Computed values

r²SCAN+D3(BJ) gives trigonal HfAs$_2$O$_6$F$_2$ (P$\bar{3}$m1) (on the lattice of HfP2O6F2) a lowest Γ-point phonon frequency excluding acoustic modes (imaginary reported as negative) of -110.8 cm-1.

HSE predicts that SrFe2Sb2 (P-3m1) (remark: doubtful: it relaxed to a cell whose proportions differ from the given one's by over 8%) has a C44 of -38.35 GPa and a max. atomic spin moment m$_s$ of 3.460 Bohr magnetons.

AM05 gives SnGe4O9 (C2) an electron band mass of 1.16 mₑ.

GGA-PBEsol gives tetragonal HfW$_3$ (P4/mmm) (on the lattice of HfNb3) a room-temperature resistivity of 14 μΩ cm.

DFT-LDA gives orthorhombic InAlPSb (P222$_1$) a mean atomic volume of 26 A^3/atom.

EAM (force field) gives tetragonal Ag$_2$Al (I4/mmm) (remark: doubtful: it relaxed to a cell whose proportions differ from the given one's by over 8%) a mean atomic volume of 17 A^3/atom.

r²SCAN predicts that trigonal B$_3$P$_2$Sb (P3m1) (+1.5% biaxial strain in the (0001) plane, other dimensions held) has an E$_{strain}$ of 6.743 meV per atom and a ⟨σ$_∥$⟩ (tension positive) of 5.194 GPa.

SCAN predicts that CsRb2Au3Sb2 (R-3m) (remark: doubtful) has an electron band mass of 0.35 mₑ.